{"formula": "atomic H adsorbed on Si-terminated MnP-type RhSi(011) (axes b < a < c) precovered with 4.4 PF3 per nm²", "case": "1.58 nm² cell", "xc": "rev-vdW-DF2", "d_min(H–Si), adsorbate H to surface Si [Å]": 1.50}